We ran r2SCAN meta-GGA on the N_O defect in a-In-Ga-Zn-O with a cation ratio of In:Ga:Zn = 1:2:1 (at an O site originally bonded to Ga at 1.84 Å, Zn at 1.88 Å, Ga at 1.88 Å, Fermi level at the conduction band minimum, against ½N2 and ½O2) (remark: a learned potential made the glass; not checked against measurements, and a related check on crystals missed; a single hole may be bound too weakly; one site in one model; may include the glass's own relaxation) and found that its formation energy at charge 0 is 4.21 eV.
We ran rev-vdW-DF2 with spin-orbit coupling on 4-layer WS₂ with AbA BaB AcA CaC stacking (stacking listed bottom to top, anions in uppercase) (remark: not checked against measurements) and found that its absolute Γ-point VBM position (referenced to the vacuum above) is -5.408 eV, its layer 1 character of the valence-band maximum (bottom layer = 1) is 6 %, its layer 2 character of the valence-band maximum (bottom layer = 1) is 33 %, its layer 3 character of the valence-band maximum (bottom layer = 1) is 47 %, its layer 4 character of the valence-band maximum (bottom layer = 1) is 14 % and its conduction band edge at a fraction 0.53 of the path from Γ to K with respect to the vacuum level above the slab is -4.394 eV.
We ran r2SCAN meta-GGA on an O atom (neighbours Ga at 1.90 Å (which has 5 O), In at 2.09 Å (6 O), In at 2.10 Å (5 O); 2.55 Å from the defect) at an O vacancy (charge +2; the missing O was bonded to 2 In and 1 Zn; nearest metals Zn at 2.1 Å, In at 2.2 Å, In at 2.4 Å, Ga at 3.1 Å and Ga at 3.4 Å) in amorphous form of InGaZnO₄ (remark: such values missed their lab check; a learned potential made the glass) and found that its C_Q (e²qQ/h) of ¹⁷O is 4.28 MHz and its electric-field-gradient (EFG) asymmetry η is 0.83.
When V_S near the a-HfO₂/1L-WS₂ interface (in monolayer WS₂, 1.5 Å from interface 2, coordinated by 3 W) is calculated with HSE06+D3(BJ) (remark: one site in one model; this method missed its lab check), the isotropic W-183 hyperfine coupling constant of the atom with the largest spin density, charge state -1 is -7.4 MHz.
We ran PBE0-D3(BJ)//ωB97X-D3(BJ) on Cl-atom loss on electron ionization of gaseous GaCl₃(PH₃) (products: GaCl₂(PH₃)⁺ + Cl + 2 e⁻) (remark: not checked against measurements) and found that its minimum energy thermochemically required for the reaction at 0 K is 11.00 eV.
We ran HSE06 hybrid DFT on an O-for-F substitution in fluorite calcium difluoride (remark: the carriers may be the host's own; a charge may not be stable; not checked against measurements) and found that its highest stable defect charge state is 2 e.
We ran scalar-relativistic r²SCAN on an isolated Tc⁰–Ru⁰ atom pair (spin-polarized (unrestricted), lowest state found) and found that its ⟨S**2⟩ at r = 0.3 Å is 0.76, its ⟨S**2⟩ at r = 0.35 Å is 3.76, its ⟨S**2⟩ at r = 0.4 Å is 0.75, its ⟨S**2⟩ at r = 0.45 Å is 1.73, its ⟨S**2⟩ at r = 0.5 Å is 3.78 and its ⟨S**2⟩ at r = 0.6 Å is 8.75.
When gaseous [NbH5]2 is calculated with PBE0-D3(BJ), the dipole moment is 3.01 D, the HOMO energy level is -7.58 eV, the calculated ΔE_HOMO-LUMO is 4.56 eV, the E_ZPVE is 190.2 kJ/mol, the S⦵(298 K) is 338 J/(mol K) and the strongest infrared absorption peak, harmonic wavenumber is 1673 cm-1.
We ran transition-state theory on optB88-vdW//r²SCAN+rVV10 on the reaction [C4H9S]* + MoCl5 → Cl* + [C4H9S]MoCl4 at a full inhibitor layer of butanethiol (bound by BuSH + OH* → C4H9S* + H2O; 3.1 per nm²) on amorphous Ta₂O₅ surface bearing 4.7 OH groups per nm² (A = 1.27 nm², P = 10 Pa) (remark: not checked against measurements; a higher saddle may lie on the way; from a constrained structure, not a true saddle; one patch of a glass that a learned potential made; the products lie above the transition state; the slab has a lower form; with estimated vibrations) and found that its Arrhenius activation energy of the surface reaction starting from the adsorbed state at 400 °C is 0.24 eV and its log10(k/s⁻¹) from the adsorbed state at 400 °C is 11.4.
We ran CCSD(T)//ωB97X-D3(BJ) on the gas-phase ion-pair formation e⁻ + Si2HCl5 → SiCl3⁻ + SiHCl2⁺ + e⁻ (parent molecule: pentachlorodisilane) (remark: not checked against measurements) and found that its minimum energy thermochemically required for the reaction at 0 K is 8.18 eV.
When Sb on Si's site in β-Si3N4 [P63/m] (charge 0, spin 1/2, about Cs symmetry, nucleus: N with 2 Si at 1.70 to 1.71 Å and 1 Sb at 1.99 Å, 1.99 Å from the atom with the most spin) is calculated with r²SCAN on HSE06 geometries (remark: this charge is never the stable one), the ¹⁴N quadrupole coupling constant e²qQ/h is -2.61 MHz and the N↑ − N↓ in the atom's Voronoi cell is 0.071 electrons.
We ran r2SCAN meta-GGA on ZrO₂:Pb (Pca2₁, 3.12% cation-site substitution, 1.56% of O sites vacant for charge balance) (unstressed, disorder represented by a single Zr₃₁PbO₆₃ quasirandom cell) (remark: not checked against measurements) and found that its calculated energy band gap (counting any defect levels) is 3.44 eV.
When one Ne atom in BPSG (Si₂₈B₆P₄O₇₅ model, Si:B:P = 14:3:2) (most stable site in a single supercell, center 3.05 Å from the nearest unperturbed host atom, shortest guest–host distance d(Ne–O) = 3.05 Å) is calculated with PBE0-D3(BJ) on r²SCAN+rVV10 geometries (remark: not checked against measurements; the glass is a bond-switching model), the ΔE_sol (free gas → dissolved state, negative if exothermic) is -0.10 eV.
We ran HSE06 hybrid DFT on orthorhombic KAu₃Sn₃ [No. 59] (r²SCAN geometry, a < b < c setting) and found that its G/A (ballistic) across (111) is 0.389 ×10¹⁵ S/m².
When the fcc Cu(111) / L12 Al3Lu(111) junction (stacking from bottom to top, 16:3 coincidence cell, strain ≤ 0.4%, close-packed rows rotated by 30° from one crystal to the next) is calculated with GGA-PBEsol (remark: the same calculation in r2SCAN missed its lab check; an idealized interface), the work of adhesion between the lower Cu and the upper Al₃Lu is 2.74 J/m2.
We ran RPBE//r²SCAN+rVV10 on the etch step *CuBr + *Br → CuBr2(g) (the Cu is an adatom, and takes Br from the terrace) on Cu(100) at a terrace loading of 1.0 Br/nm² (lateral cell area of 1.01 nm²) (remark: not checked against measurements; a higher saddle may lie on the way) and found that its activation energy Ea is 0.14 eV and its transition-state energy relative to the adsorbed products is 0.05 eV.
When Ge on N's site in wurtzite AlN [P63mc] (net spin 1 μB at charge +4 and 2 μB at charge +3) is calculated with HSE06 hybrid DFT (remark: one charge is never the lowest (negative U); an unsure charge correction), the mass-weighted lattice relaxation ΔQ between the +4 and +3 charge states is 5.28 amu^½ Å and the maximum atomic displacement between charge states +4 and +3 is 0.55 Å.
We ran HSE06 on r²SCAN geometries on a Ga atom (bonded to 4 O; 3.62 Å from the defect) at interstitial H (charge +1; as a hydroxyl; nearest metals Ga at 2.3 Å, Zn at 2.7 Å, In at 2.7 Å, Ga at 2.9 Å and In at 2.9 Å) in amorphous In-Ga-Zn-O (In:Ga:Zn = 1:3:2) (remark: such values missed their lab check; a learned potential made the glass; the sign means little, as η is near 1) and found that its ⁷¹Ga C_Q is 15.0 MHz.
We ran r²SCAN with half a core hole on an O atom (neighbours Ga at 1.84 Å (which has 4 O), In at 2.10 Å (5 O), In at 2.13 Å (5 O)) in amorphous In-Ga-Zn-O (In:Ga:Zn = 4:2:3) (defect-free, melt-quenched sample 2, broadened by 1 eV, energy scale aligned to the experimental peak of ZnO) (remark: such values missed their lab check; a learned potential made the glass) and found that its O K-edge XANES onset energy at σ = 0.25 Mb is 531.14 eV, its centroid energy of the O K-edge absorption spectrum between 528 and 548 eV is 538.90 eV, its O K-edge XANES peak energy (peak 1 of 2) is 534.0 eV and its energy of the 2nd of 2 peaks in the O K-edge XANES is 540.2 eV.
We ran ωB97M-V//r²SCAN+rVV10 on H₂O adsorbed on hydroxylated α-quartz SiO₂(0001) with 9.7 geminal OH groups per nm² (coverage 0.70 × 10¹⁴ cm⁻², molecular state) (remark: the same calculation in r2SCAN+rVV10 missed its lab check) and found that its adsorption energy, defined as E(adsorbate/surface) − E(surface) − E(free adsorbate) is -0.44 eV.
When the gas-phase dissociative ionization e⁻ + InEtCl2 → InEtCl + Cl⁺ + 2 e⁻ is calculated with r²SCAN-D4//ωB97X-D3(BJ) (remark: not checked against measurements), the minimum energy thermochemically required for the reaction at 0 K is 16.84 eV.
We ran r2SCAN meta-GGA on a freestanding 4-nm-thick (110)-oriented thin film of cubic rhodium aluminide (RhAl) [No. 221] (19 atomic layers thick, [001] transport at 300 K, states projected onto atom-centered spheres) and found that its fraction of the ballistic conductance carried by surface states (more than 75% of their weight within 5 Å of the surface) is 15 %.
We ran rev-vdW-DF2 on an ordered monolayer of the carboxylic acid C13H10O2 (R-COOH → RCOO* + H*, R = biphenyl-4-yl, H* on a surface anion) on bare m-WO₃(001) surface (remark: this kind of calculation missed its lab check; at one density or more, protons moved, so the layer isn't quite the equation's product) and found that its optimal packing density in terms of energy per molecule, comparing 1.84 and 3.69 is 3.69 molecules/nm².
When oxygen vacancy in amorphous In–Ga–Zn–O (In:Ga:Zn = 2:1:1) (realization no. 8 of the 171-atom cell) is calculated with HSE06 (relaxed in HSE06) (remark: a learned potential made the glass; not checked against measurements), the effective long-range hopping barrier with the deepest site as energy zero, charge +2 is 1.61 eV.